| Formula | Space group | Case | Functional | Curie temperature from linear-response exchange parameters [K] |
|---|---|---|---|---|
| rhombohedral Fe4MnVSi2 | R-3m | transition: Curie | r2SCAN linear response, Monte Carlo | 426 |